Computed values

the reaction CH3CH2OH* → CH3CHOH* + H* on Mo(110) precovered with 1.8 CH2CHCHCH2 per nm², 1.12 nm² cell
functional: harmonic transition-state theory on rev-vdW-DF2
remark: this method missed its lab check on clean surfaces' barriers; any barrier to entering the layer is left out
log₁₀ of the reaction probability per gas-surface collision at 300 °C, without blocking by the layer: -1.8

gas-phase dissociative electron attachment e⁻ + AlMe2(nPr) → AlMe(nPr)⁻ + CH3
functional: r²SCAN-D4//ωB97X-D3(BJ)
remark: not checked against measurements
thermochemical onset at 0 K: 2.44 eV

gas-phase negative ion formation via e⁻ + IrF(CO)2 → Ir(CO)2⁻ + F
functional: r²SCAN-D4//ωB97X-D3(BJ)
remark: not checked against measurements
thermochemical onset at 0 K: 2.73 eV

a-In-Ga-O (cation ratio In:Ga = 1:1), In atom (bonded to 5 O; 2.80 Å from the defect) at interstitial H (charge -1; as H on metal; nearest metals In at 1.8 Å, Ga at 2.7 Å, In at 2.8 Å, Ga at 2.9 Å and Ga at 3.1 Å)
functional: DFT (r2SCAN)
remark: not checked against measurements; a learned potential made the glass; usually not the lowest form at this charge; without the cell's charged background, about 0.2 eV higher per unit of positive charge; with the core hole its sign may differ
In 1s BE shift (initial state only) vs. mean In BE of the defect-free film: 0.10 eV
initial-state ΔBE(In 1s) vs. the same atom without the defect: -0.05 eV

antiferrodistortive TiSrO3, O vacancy (V_{O}), charge +2, on the O site with 2 Ti at 1.96 Å and 4 Sr at 2.76 Å, atom: Ti with 5 O at 1.78 to 1.94 Å, 2.1 Å from the defect
functional: r²SCAN ΔSCF
remark: such values missed their lab check, which had only other elements
ΔE_B(Ti 2p) relative to the perfect crystal: -0.24 eV
Ti 2p initial-state CLS vs. defect-free bulk: -0.37 eV
final-state contribution to the Ti 2p core-level shift relative to the perfect crystal: 0.13 eV

the aqueous equilibrium [Fe(H2O)6]²⁺ + C2H4O7P2⁴⁻ ⇌ [Fe(C2H4O7P2)(H2O)4]²⁻ + 2 H2O, ligand, in any protonation state: 1-hydroxyethane-1,1-diphosphonate
functional: ωB97M-V/C-PCM//B3LYP-D4 with no outer waters
remark: the same calculation in ωB97M-V/SMD missed its lab check
log10 of the stability constant at 25 °C: 43.1

low-density amorphous InGaZnO4 (5.53 g/cm³), Ga atom (bonded to 5 O; 2.92 Å from the defect) at an O vacancy holding one H (charge +1; as H on metal; the missing O was bonded to 1 In and 2 Zn; nearest metals Zn at 1.5 Å, Zn at 1.6 Å, In at 2.5 Å, Ga at 2.9 Å and Zn at 3.4 Å)
functional: HSE06 on r²SCAN geometries
remark: such values missed their lab check; a learned potential made the glass
⁷¹Ga quadrupole coupling constant (C_Q): 27.0 MHz

gas-phase dissociation HfH(NMe2)2 → HfH(NMe2) + NMe2
functional: PBE0-D3(BJ)//ωB97X-D3(BJ)
remark: not checked against measurements; the spin-orbit correction may lower a closed shell slightly too much
D_0: 4.00 eV

diamond cubic Si [Fd-3m, #227], substitutional F (F_{Si}), defect charge +1, F relaxes away from the ideal site
functional: hybrid DFT (HSE06)
remark: from a small supercell, whose images affect the defect strongly; rough, as an atom is too loosely held to be harmonic; rough, as it relaxed to another structure than r2SCAN's; that move may be an artifact of one k-point; rough, as its distortion may be an artifact of one k-point
F self-force constant along the softest principal axis: 1.3 eV/Å²
on-site force constant of F along the intermediate principal axis: 2.0 eV/Å²
on-site IFC of F (stiffest axis): 21.8 eV/Å²

HfO2 (polar orthorhombic, No. 29) doped with Y and Nb on 6.25% and 6.25% of the cation sites respectively, unstressed, disorder represented by a single Hf28Y2Nb2O64 quasirandom cell
functional: r²SCAN+rVV10
CN_eff(Y): 6.8
mean interatomic distance from Y to its bonded neighbors: 2.256 angstrom
CN_eff(Hf): 6.7
mean interatomic distance from Hf to its bonded neighbors: 2.131 angstrom
CN_eff(Nb): 6.5
mean interatomic distance from Nb to its bonded neighbors: 2.045 angstrom

orthorhombic antipolar ZrO2 (space group No. 61, Pbca) containing beryllium on 6.25% of its cation sites and charge-balancing oxygen vacancies on 3.12% of its O sites, unstressed, disorder represented by a single Zr30Be2O62 quasirandom cell
functional: HSE06 on r²SCAN+rVV10 geometries
remark: not checked against measurements
calculated band gap (counting any defect levels): 5.22 eV

the reactant complex of the gas-phase insertion AlF3 + SiF2 → Al(SiF3)F2, singlet
functional: ωB97X-D3(BJ)
entropy relative to the separated reactants at 298 K and 1 bar: -128.4 J/(mol K)
net Hirshfeld charge on the first reactant moiety: -0.31 e

CH3CH2CH2CH3_ads → CH3CH2CH2CH2_ads + H_ads on silicon-terminated TiSi2(111) with the C54 structure
functional: rev-vdW-DF2
remark: not checked against measurements
Δ_rE for separately adsorbed species: 0.15 eV

hydrogenated amorphous silicon carbonitride (SiCN:H) with 21% H (modelled as Si46N32C26H28), one CO2 molecule, at one cell's bottleneck, centred 1.41 Å from the nearest atom of the undisturbed glass, closest contact C to H 1.91 Å
functional: r²SCAN on r²SCAN+rVV10 geometries
remark: not checked against measurements; the glass is a bond-switching model; for the intact gas, which may also react with the glass; the gas reacts beyond the saddle
activation energy of permeability (peak of the lowest-barrier path across the glass, gas-phase reference): 2.49 eV
activation energy for diffusion, from the most stable site to the top of the easiest path through the glass: 1.63 eV

reaction Ni(Me-amd)2* + H* → Ni(Me-amd)* + HMe-amd* on Ni-terminated δ-Ni2Si(100) (axes b < a < c), HMe-amd: N,N'-dimethylacetamidine, Me-amd: N,N'-dimethylacetamidinate
functional: harmonic transition-state theory on r²SCAN+rVV10//rev-vdW-DF2
remark: the same calculation in rev-vdW-DF2 missed its lab check on barriers; the saddle is only one stage's, and another may be higher; the barrier may be far too high, as the path may not begin at the reactant's lowest pose; DFT didn't follow the whole path
log10 of the site-normalized forward rate constant in s⁻¹ at unit coverages, 200 °C: 4.0
log10 of the site-normalized forward rate constant in s⁻¹ at unit coverages, 300 °C: 5.6
log10 of the site-normalized forward rate constant in s⁻¹ at unit coverages, 400 °C: 6.8
log10 of the reverse rate constant in s⁻¹ at 300 °C, per site at unit coverages: 2.6

CH2CHCH adsorbed on Si-terminated tetragonal MoSi2(112)
functional: rev-vdW-DF2
shortest C–Si bond length between adsorbate and surface: 1.85 angstrom
shortest C–Mo bond length between adsorbate and surface: 2.44 angstrom
C–H bond distance in the adsorbate: 1.10 angstrom
maximum C-C bond length within the adsorbate: 1.50 angstrom

the reaction HF* → F* + H* on Ru(0001) precovered with 9.8 F per nm², 1.02 nm² cell
functional: harmonic transition-state theory on r²SCAN+rVV10//rev-vdW-DF2
remark: the same calculation in rev-vdW-DF2 missed its lab check on clean surfaces' barriers; the barrier may be too high, as the path starts above the reactants' lowest state; the layer rearranges into a higher form than its reference, and a lower one may exist
log10 of the reverse rate constant in s⁻¹ at 300 °C, per site at unit coverages: 2.1
log₁₀ of the reaction probability per gas-surface collision at 300 °C, without blocking by the layer: -8.9

amorphous SiO2 with 4.1 OH per nm², reaction O-H* + (O)2Al(OiPr)* → (O)3Al* + iPrOH (later ligand exchange; following O-H* + AlMe2(OiPr) → O-AlMe(OiPr)* + CH4 and then O-H* + O-AlMe(OiPr)* → (O)2Al(OiPr)* + CH4; the grafted Al is bonded to two O, one OH and one Si of the surface), 1.45 nm² cell
functional: r²SCAN+rVV10
remark: one patch of a glass that a learned potential made
Bader partial charge of the reacting aluminum atom at the transition state: 2.58 e

oxygen vacancy near the a-HfO2/a-InGaZnO4 interface, interface 1, depth 4.3 Å into a-HfO2, 3 hafnium neighbors
functional: DFT (r2SCAN)
remark: one site in one model; shallow levels aren't counted; a nearby site is lower; a lower state of another sort isn't counted; includes a wider rearrangement of the stack; a lower structure may be missing
most stable charge state over the full E_F range of the a-InGaZnO4 bandgap: 2 e

clean W(110) surface, tricarbonyl(trimethylenemethane)ruthenium adsorbed on a full inhibitor layer of butanal (bound by butanal → C4H7O* + ½ H2; 4.0 per nm²), less one molecule per cell,, 1.48 nm² of surface per supercell
functional: transition-state theory on r²SCAN+rVV10
remark: not checked against measurements; it binds more strongly between the inhibitors; with estimated vibrations
Arrhenius activation energy of molecular desorption at 250 °C: 1.11 eV
log10 of the desorption prefactor of the molecularly adsorbed species in s⁻¹ at 250 °C: 20.8
lg(k_des/s⁻¹), molecular desorption, T = 150 °C: 7.6
lg(k_des/s⁻¹), molecular desorption, T = 250 °C: 10.1
lg(k_des/s⁻¹), molecular desorption, T = 350 °C: 11.8

MgO [Fm-3m], interstitial O, charge -2, atom: Mg with 7 O at 1.83 to 2.43 Å, 1.8 Å from the defect
functional: HSE06 ΔSCF on r²SCAN geometries
remark: such values missed their lab check, which had only other elements; the frozen core may make Mg's shifts 10 to 20% too large
ΔE_B(Mg 2p) relative to the perfect crystal: -1.53 eV

free-standing Hf0.5Zr0.5O2 slab (parent phase: non-polar orthorhombic Pbcn, orientation: (011), cation layers: 8), indexing cell: 4.9 × 5.7 × 5.2 Å, cation order: alternating Hf/Zr planes, adsorbates: none
functional: one-shot HSE06 on r²SCAN+rVV10 orbitals and geometries
remark: not checked against measurements
E_surf (mean of both faces): 1.60 J/m^2
energy with respect to the bulk monoclinic (P21/c) phase: 559.7 meV per cation
bulk energy of the parent phase with respect to monoclinic P21/c bulk: 82.2 meV per cation

the gas-phase reaction TiF2Cl2 → TiFCl2 + F
functional: ωB97M(2)//PBE0-D3(BJ)
BDE at 298 K: 534.2 kJ/mol

aqueous cleavage of the Si-O bond of Si(OH)3-OCH3 (a cluster model of deposited SiO2) by OH⁻, 3 additional explicit H₂O, etchant at 1 mol L⁻¹, associative reaction path
functional: ωB97M-V/SMD//B3LYP-D4
remark: this method missed its lab check
reactant complex (RC) electronic energy relative to infinitely separated reactants: -91.9 kJ/mol
electronic energy ΔE of the first TS (formation of the silicon-oxygen bond) with the isolated reactants as zero: -41.1 kJ/mol
electronic energy change on forming the intermediate adduct from the isolated reactants: -76.5 kJ/mol
electronic energy of the second transition state (Si–O bond breaking) with respect to the isolated reactants: -46.0 kJ/mol
electronic energy of the post-reaction complex with respect to the separated reactants: -87.5 kJ/mol